Calculated properties

- SrCuInSe$_{3}$ (space group P2$_{1}$/m, No. 11): PET-MAD-S 1.6+D3(BJ) (machine-learned potential) volume 24 Å³/atom